Computed values

compound & system & method & remark & result \\
\hline
fluorinated monoclinic HfO2(-111), with 18.3 F per nm² & C atom (bonded to 3 H and In; one of 2 alike) of intact adsorbed InMe3, coverage 0.76 per nm² & PBEsol ΔSCF on r2SCAN+rVV10 geometries & not checked against measurements; the surface is metastable, as it has a lower form; partly dissociated, with a bond stretched by over 18%; at best metastable, as a reacted form is lower; a bond of the surface opens & C 1s BE shift relative to C coordinated to 3 H and one In in trimethylindium (TMI) vapor 1.05 eV \\
clean (0001) surface of β-Si$_3$N$_4$ & C atom (in C6H14NSi; bonded to 2 H and C, and to Si of the surface; C-C 1.58 Å, C-surface Si 1.88 Å) of reacted SiH3(NiPr2) (split into C6H14NSi (on N and Si), H (on Si) and 2 × H (on N)), 0.67 nm⁻² coverage & HSE06 ΔSCF on r2SCAN+rVV10 geometries & not checked against measurements; the surface is metastable, as it has a lower form; other products may be lower & C 1s binding energy shift relative to C bonded to 3 H and C in gas-phase SiH$_3$(NiPr$_2$) -0.59 eV \\
clean m-ZrO$_2$(-111) & C atom (bonded to 3 H and C; one of 2 alike) of intact adsorbed acetylacetone (enol), 0.75 nm⁻² coverage & r2SCAN ΔSCF on r2SCAN+rVV10 geometries & not checked against measurements; at best metastable, as a reacted form is lower & C 1s BE shift relative to the free Hacac molecule (C bonded to 3 H and C), 2-atom average -1.21 eV; initial-state part of the C 1s shift (relative to C bonded to 3 H and C in gaseous Hacac, a mean over 2 such atoms) -0.07 eV; final-state (screening) part of the C 1s shift (relative to C bonded to 3 H and C in gaseous Hacac, a mean over 2 such atoms) -1.14 eV \\
nitrided SiO$_2$/4H-SiC (polar faces) & C atom (bonded to 4 Si at 1.83 to 1.90 Å; 2.2 Å from the defect's centre; 4.0 Å into the 4H-SiC from the interface at the Si face (0001) of 4H-SiC) at interstitial H (charge -1; 2.5 Å into the 4H-SiC from the interface at the Si face (0001) of 4H-SiC) in a stack & HSE06 ΔSCF & atoms' shifts narrowly missed their lab check; one small model of the interface & E$_B$(C 1s) − ⟨E$_B$⟩(C 1s inside defect-free 4H-SiC) -0.97 eV \\
(101) surface of α-cristobalite SiO$_2$ with a single-silanol density of 4.9 nm⁻² & C atom (in C8H19HfN2O2; bonded to 3 H and C; C-C 1.53 Å; one of 2 alike) of the adsorbed product of the step O-Hf(NEtMe)3* + AcOH → O-Hf(NEtMe)2(OAc)* + HNEtMe (earlier: Hf(NEtMe)4 binds at O-H and loses NEtMe as HNEtMe), 0.61 nm⁻² coverage & HSE06 ΔSCF on r2SCAN+rVV10 geometries & not checked against measurements; the product may have lower forms & C 1s binding energy shift relative to C bonded to 3 H and C in gas-phase AcOH -1.91 eV \\
bare Pd(111) slab & C atom (bonded to 3 H and N; one of 6 alike) of intact adsorbed HfCp(NMe2)3, 0.95 nm⁻² coverage & PBEsol ΔSCF on r2SCAN+rVV10 geometries & not checked against measurements & ΔBE(C 1s) vs. C bonded to 3 H and N in HfCp(NMe2)3(g) (adsorbate-free surface work function added) -0.10 eV \\
bare Cu(111) slab & C atom (in C8H13Pt; bonded to 3 C and Pt) of the adsorbed product of the step Pt(MeCp)Me3 → Pt(MeCp)Me2* + Me*, 1.14 nm⁻² coverage & r2SCAN ΔSCF on r2SCAN+rVV10 geometries & not checked against measurements; the product may have lower forms & core-level C 1s binding-energy shift (relative to C bonded to 3 C and Pt in gaseous Pt(MeCp)Me3, after adding the adsorbate-free surface's work function) -0.71 eV; initial-state part of the C 1s shift (relative to C bonded to 3 C and Pt in gaseous Pt(MeCp)Me3, after adding the adsorbate-free surface's work function) 1.30 eV; final-state (screening) part of the C 1s shift (relative to C bonded to 3 C and Pt in gaseous Pt(MeCp)Me3, after adding the adsorbate-free surface's work function) -2.01 eV \\
Ge(100)(2×1) with 0.5 ML SH and 0.5 ML H paired on each dimer, with SH confined to one side of the row & C atom (in C6H18HfN3; bonded to 3 H and N; one of 6 alike) of the adsorbed product of the step S-H* + Hf(NMe2)4 → S-Hf(NMe2)3* + HNMe2, 0.78 nm⁻² coverage & PBEsol ΔSCF on r2SCAN+rVV10 geometries & not checked against measurements; the product may have lower forms & core-level C 1s binding-energy shift relative to C bonded to 3 H and N in gaseous Hf(NMe2)4, a mean over 8 such atoms -0.09 eV \\
OH-terminated amorphous Al$_2$O$_3$ (7.2 OH nm⁻²) & C atom (bonded to 3 H and C; one of 4 alike) of intact adsorbed Hf(OEt)4, 0.45 nm⁻² coverage & HSE06 ΔSCF on r2SCAN+rVV10 geometries & not checked against measurements; one small patch, and a learned potential made the glass; the surface is metastable, as it has a lower form; a bond of the surface opens & core-level C 1s binding-energy shift (relative to C bonded to 3 H and C in gaseous Hf(OEt)4) -0.67 eV \\
pristine (101) facet of anatase TiO$_2$ & C atom (in C3H9Si; bonded to 3 H and Si; one of 3 alike) of the adsorbed product of the step SiMe3(NMe2) → SiMe3* + NMe2*, 0.86 nm⁻² coverage & r2SCAN ΔSCF on r2SCAN+rVV10 geometries & not checked against measurements; the product may have lower forms & ΔE$_B$(C 1s) relative to C bound to one Si and 3 H in gaseous (CH3)3SiN(CH3)2 -0.11 eV \\
silicon (100) surface in the 2×1 reconstruction with one fluorine atom bonded to each dimer atom & C atom (in C2H5; bonded to 3 H and C) of reacted AlEt3 (split into C4H10AlF (with F from the slab, on F) and C2H5 (on Si)), 0.85 nm⁻² coverage & HSE06 ΔSCF on r2SCAN+rVV10 geometries & not checked against measurements; other products may be lower & carbon 1s core-electron binding energy shift (ΔCEBE) relative to the C site bonded to 3 H and one C in gaseous Al(C2H5)3 0.05 eV \\
bare Mo(110) slab & C atom (in C5H5Co; bonded to H, 2 C and Co; one of 5 alike) of the adsorbed product of the step CoCp2 → Co(C5H5)* + C5H5*, 0.89 nm⁻² coverage & RPBE ΔSCF on r2SCAN+rVV10 geometries & not checked against measurements; the product may have lower forms & XPS chemical shift of C 1s vs. C bonded to 4 H in CH$_4$(g) (adsorbate-free surface work function added) -1.85 eV \\
bare Ru(0001) & C atom (in C7H9Ru; bonded to H, 2 C and Ru; one of 4 alike) of the adsorbed product of the step Ru(EtCp)2 → Ru(EtCp)* + EtCp*, coverage 0.99 per nm² & RPBE ΔSCF on r2SCAN+rVV10 geometries & not checked against measurements; the product may have lower forms & core-level C 1s binding-energy shift (relative to C bonded to H, 2 C and Ru in gaseous Ru(EtCp)2, the lower in binding energy of 2 such, after adding the adsorbate-free surface's work function) -0.46 eV \\
bare Ir(111) & C atom (in C9H15Pt; bonded to H, 2 C and Pt; one of 2 alike) of the adsorbed product of the step Pt(MeCp)Me3 → C9H15Pt* + H* (Pt(MeCp)Me3 dissociates at a C-H bond of the ring's methyl), coverage 0.98 per nm² & r2SCAN ΔSCF on r2SCAN+rVV10 geometries & not checked against measurements; the product may have lower forms & core-level C 1s binding-energy shift (relative to C bonded to H, 2 C and Pt in gaseous Pt(MeCp)Me3, C-C 1.43 Å, C-Pt 2.33 Å, after adding the adsorbate-free surface's work function) 0.29 eV; initial-state part of the C 1s shift (relative to C bonded to H, 2 C and Pt in gaseous Pt(MeCp)Me3, C-C 1.43 Å, C-Pt 2.33 Å, after adding the adsorbate-free surface's work function) 2.56 eV; final-state (screening) part of the C 1s shift (relative to C bonded to H, 2 C and Pt in gaseous Pt(MeCp)Me3, C-C 1.43 Å, C-Pt 2.33 Å, after adding the adsorbate-free surface's work function) -2.27 eV \\
bare w-ZnO(10-10) & C atom (in C2H5; bonded to 2 H and C, and to Zn of the surface) of the adsorbed product of the step ZnEt2 → ZnEt* + Et*, 0.75 nm⁻² coverage & HSE06 ΔSCF on r2SCAN+rVV10 geometries & not checked against measurements; the product may have lower forms & C 1s core-level shift vs. C bonded to 2 H, C and Zn in gas-phase ZnEt2 -1.30 eV \\
bare AlN(10-10) surface & C atom (in C2H6N; bonded to 3 H and N; C-N 1.43 Å) of reacted ZrCp(NMe2)3 (split into C9H17N2Zr (on Al and N) and C2H6N (on Al)), 0.59 nm⁻² coverage & HSE06 ΔSCF on r2SCAN+rVV10 geometries & not checked against measurements; other products may be lower & carbon 1s binding energy minus that of carbon bonded to 3 hydrogen atoms and one nitrogen atom in gaseous ZrCp(NMe2)3 -0.22 eV \\